Compound; System; Functional; Remark; ΔE_mix vs. isostructural 2D Sb2S3 and 2D Sb2Se3 [meV atom⁻¹]
Sb2Se2S; sheet; r2SCAN+D4; doubtful: it includes the strain energy of another functional's geometry; 5.358